Calculated properties

[TM] MoCo2Pt, (100)-oriented slab, about 7 Å thick, with Rh for the outermost Co: net magnetization = 0.3 μB per atom
[HSE06] zircon GdVO4(100) slab, 10.8 Å film: net magnetization = 1.2 μB per atom